Crystal; Space group; Case; Functional; Remark; Result
TlGaF6; R-3; bands: hse06, direction: fastest, kelvin: 300, field: 100, length: 50; ensemble Monte Carlo (on r2SCAN's valleys corrected by HSE06); -; "maximum of the electron velocity–field curve 1.39 10⁷ cm/s; electric field to reach 90% of the maximum electron drift velocity 750 kV/cm; electron drift velocity v_d at E = 100 kV/cm 0.26 10⁷ cm/s; electron ⟨E⟩ at 100 kV/cm 0.042 eV; mean electron velocity over the first 50 nm of travel (E = 100 kV/cm) 0.26 10⁷ cm/s; electron mobility parallel to the electric field (Monte Carlo) 28 cm2/V·s"
rocksaline MgMoN2; -; bands: hse06, direction: fastest, kelvin: 300, field: 100, length: 50; ensemble Monte Carlo (on r2SCAN's valleys corrected by HSE06); with couplings borrowed from higher states, still rising where the simulation ends; maximum of the electron velocity–field curve 1.45 10⁷ cm/s
MgCd7Te8; F-43m; bands: hse06, direction: fastest, kelvin: 300, field: 100, length: 50; ensemble Monte Carlo (on r2SCAN's valleys corrected by HSE06); -; "maximum of the electron velocity–field curve 1.48 10⁷ cm/s; electric field to reach 90% of the maximum electron drift velocity 12 kV/cm; field E_peak of maximum electron drift velocity 16 kV/cm; electron drift velocity reduction from E_peak to 2E_peak 32 %; electron drift velocity v_d at E = 100 kV/cm 0.55 10⁷ cm/s; electron ⟨E⟩ at 100 kV/cm 1.158 eV"
beta-Ge3N4; -; bands: hse06, direction: fastest, kelvin: 300, field: 100, length: 50; ensemble Monte Carlo (on r2SCAN's valleys corrected by HSE06); -; "maximum of the electron velocity–field curve 2.68 10⁷ cm/s; electric field to reach 90% of the maximum electron drift velocity 200 kV/cm; field E_peak of maximum electron drift velocity 300 kV/cm; electron drift velocity reduction from E_peak to 2E_peak 25 %; electron drift velocity v_d at E = 100 kV/cm 1.82 10⁷ cm/s; electron ⟨E⟩ at 100 kV/cm 0.083 eV"